First-principles data

CoAl [Pmm2], started as Pm by PBE => energy of formation -0.3 eV per atom [measured: CoAl (CsCl type, Pm-3m): formation enthalpy -26.4 kcal/mol]
ordered YSc<sub>0.5</sub>In<sub>0.5</sub>N<sub>2</sub> [R3m] by vdW-DF-C09 (remark: doubtful: it includes the strain energy of another functional's geometry) => energy of formation -1.7 eV per atom
Pt2Mo-type VNi<sub>2</sub> [Immm] by PET-OMat-S (machine-learned potential) => energy of formation -0.2 eV per atom
TaSi<sub>3</sub>C<sub>4</sub> [P3m1] by vdW-DF2 (remark: doubtful: it includes the strain energy of another functional's geometry) => energy of formation -0.1 eV per atom
SnHf2SiO8 [Pm] by r2SCAN => energy of formation -3.0 eV per atom
Ti<sub>2</sub>V<sub>3</sub>MoN<sub>6</sub> [P3m1] by PBE => energy of formation -1.1 eV per atom
ReMo2TaS8 [P3m1] by LDA (remark: doubtful: it includes the strain energy of another functional's geometry) => energy of formation -1.1 eV per atom
B<sub>6</sub>N<sub>5</sub>Sb [P-62m] by LDA => energy of formation -0.6 eV per atom
Er2CrZn8 [P4/mmm] by PBE => energy of formation -0.1 eV per atom
Cu2GaInO4 [P-3m1] by AM05 => energy of formation -1.2 eV per atom
AlTa [P3m1] by PBEsol => energy of formation 0.0 eV per atom [measured: AlTa (phase not stated): formation enthalpy -19.2 kcal/mol, or -0.416 eV/atom (298 K)]
Li8SeS3 [Pm-3m] by PET-OMat-S (machine-learned potential) => energy of formation -1.3 eV per atom
GeSb<sub>2</sub>S<sub>2</sub>Te<sub>2</sub> [Imm2] by PBEsol => energy of formation -0.1 eV per atom
PrLuAgZn [P4mm] by SevenNet-l3i5 (machine-learned potential) => energy of formation -0.3 eV per atom
Y<sub>2</sub>Bi<sub>2</sub>SbCl [P3m1] by PBE+D3(BJ) => energy of formation -0.6 eV per atom
Eu<sub>3</sub>Pd<sub>7</sub>BC [P6<sub>3</sub>/mmc] by PBE+U => energy of formation -0.4 eV per atom
GaSb<sub>3</sub>SeTe<sub>5</sub> [Pm] by PBE+D3(BJ) => energy of formation -0.2 eV per atom
Ga<sub>2</sub>BiI [P-6m2] by PET-OMAD-S (machine-learned potential) (remark: doubtful: it includes the strain energy of another functional's geometry) => energy of formation 0.0 eV per atom
Cs<sub>2</sub>TiWI<sub>6</sub> [P-3m1] by PBEsol => energy of formation -0.9 eV per atom
Cd<sub>6</sub>SSe<sub>5</sub> [R3] by PBEsol => energy of formation -0.6 eV per atom
Ag2Br3 [R-3c] by PBEsol => energy of formation -0.4 eV per atom
TaVO<sub>5</sub> [Pm] by PBEsol (remark: doubtful: it includes the strain energy of another functional's geometry) => energy of formation -2.5 eV per atom
V<sub>2</sub>W<sub>3</sub>C<sub>2</sub>N<sub>3</sub> [Pm] by AM05 => energy of formation -0.8 eV per atom
ordered W<sub>0.25</sub>Mo<sub>0.75</sub>Te<sub>2</sub> [Imm2] by PBE (remark: doubtful: it includes the strain energy of another functional's geometry) => energy of formation -0.2 eV per atom